DFT results

La2PdCu3Al4 (space group P-4m2), Sn substituting for Al (site 1 of 3), 1 in 16; DFT-HSE06; density of states within about 0.4 eV of the Fermi energy: 0.529 states/eV per atom